Computed values

PBE run on Pb₂ZrHfO₆ in P4/mmm, at a pressure of 9 GPa finished: V/N = 13.8 Å³/atom
PBEsol run on Ga₅BP₆ in Cm finished: calculated lowest direct bandgap = 1.458 eV
PBE run on Au₅As in R32 finished: calculated band-gap energy = 0.00 eV
MEAM (force field) run on Ti in P6/mmm finished: lowest optical phonon frequency at Γ (imaginary shown as negative) = 65.38 1/cm